DFT results

Within r²SCAN+rVV10, w-AlN:Gd with Gd at 8.33% of cation sites ((0001) film, -3% epitaxial strain, one Al44Gd4N48 SQS supercell) is found to have a volume/cation of 21.01 Å^3, an axial ratio c/a of 1.671, a ū (cell-averaged internal parameter) of 0.3745 and an average in-plane stress (positive = tensile, negative = compressive) of -13.8 GPa.
Within HSE06 on r²SCAN+rVV10 geometries, a TiO2/HfO2 superlattice (rutile phase, (101) stacking) (P21/c phase, 2/1 cation-layer periodicity, no external stress) (remark: not checked against measurements; the rutile cell can't hold a distortion that may lower it) is found to have a calculated band gap Eg of 3.7 eV.
Within HSE06//r²SCAN+rVV10, the removal of one surface atom as GeF(g) on F-adsorbed Ge(100) (θ = 1.6 F/nm², clean starting surface: p(2×2), buckled dimers) (1.28 nm² slab cell) (remark: not checked against measurements; an upper bound) is found to have a removal energy of the most easily removed site found, with surface species providing any ligands of 4.21 eV.
Within transition-state theory on ωB97M-V//r²SCAN+rVV10, the reaction N-H* + HfCp(NMe2)3 → N-Hf(C5H5)(NMe2)2* + HNMe2 (HfCp(NMe2)3 = (cyclopentadienyl)tris(dimethylamido)hafnium) at a full inhibitor layer of acetylacetone (enol) (bound by Hacac + NH2* → C5H7O2* + NH3; 3.4 per nm²), less one molecule per cell, on a-Si3N4 with 4.3 NH2/nm² and 4.3 NH/nm² (1.16 nm² surface unit cell, gas-phase pressure of 10 Pa) (remark: not checked against measurements; from a constrained structure, not a true saddle; its edge-sharing tetrahedra may be unusually reactive; one patch of a glass that a learned potential made; the slab has a lower form; with estimated vibrations) is found to have a lg(r_net / s⁻¹) per site, competing pathways excluded, T = 150 °C of -16.6, a lg(r_net / s⁻¹) per site, competing pathways excluded, T = 250 °C of -14.3 and a lg(r_net / s⁻¹) per site, competing pathways excluded, T = 350 °C of -12.7.
Within r²SCAN+rVV10, the reaction O-SiH2I* + H2O → O-SiH2(OH)* + HI (co-reactant's ligand exchange; following O-H* + SiH2I2 → O-SiH2I* + HI; the grafted Si is bonded to one O of the surface) on α-cristobalite SiO2(101) with 4.9 single silanols per nm² (1.63 nm² cell) is found to have a length of the newly formed Si-O bond in the product of 1.64 Å and a length of the newly formed H-O bond in the product of 0.98 Å.
Within ωB97M-V//PBE0-D3(BJ), the gas-phase reaction WOCl4(OMe2) → WOCl4 + Me2O (remark: this method missed its lab check) is found to have a bond dissociation energy at 298 K (as an enthalpy) of 70.2 kJ mol⁻¹, a ΔrG (298 K, 1 bar) of 24 kJ mol⁻¹, a ΔrG (500 K, 1 bar) of -9 kJ mol⁻¹ and a ΔrG (700 K, 1 bar) of -40 kJ mol⁻¹.
the gas-phase dissociative ionization e⁻ + Ir(thd)(CO)2 → Ir(CO)2 + thd⁺ (rearranged) + 2 e⁻ (thd: 2,2,6,6-tetramethyl-3,5-heptanedionato) was studied in r²SCAN-D4//ωB97X-D3(BJ) (remark: not checked against measurements), where its thermodynamic threshold (T = 0 K) equals 10.87 eV.
polar α-In2Se3-type monolayer Ga2Se3 covered with a monolayer of PtSe2 (cells: 1×1 on 1×1, polar layer: strained to match, dipole toward PtSe2, fourfold side at the interface) was studied in r²SCAN+rVV10 (remark: not checked against measurements), where its layer-layer binding energy equals 17.05 meV/Å^2, its interlayer separation measured between the facing planes of atoms equals 3.180 Å, its electric potential of the vacuum above relative to the vacuum below equals 1.117 V and its net electron transfer from the polar layer into PtSe2 equals 6.19 ×10¹² cm⁻².